First-principles data

We ran transition-state theory on r2SCAN+rVV10 on the reaction hexyne → C6H9* + H* (by C-H scission; hexyne = 3-hexyne) on bare (110) face of tungsten (lateral cell area 1.13 nm², under 10 Pa of gas) (remark: this method missed its lab check on sticking probabilities; assumes that the H is carried off) and found that its log10(net TOF / s⁻¹) at 150 °C, without competing reactions is 4.5, its log10(net TOF / s⁻¹) at 250 °C, without competing reactions is 4.4, its log10(net TOF / s⁻¹) at 350 °C, without competing reactions is 4.4 and its log10(net TOF / s⁻¹) at 450 °C, without competing reactions is 4.3.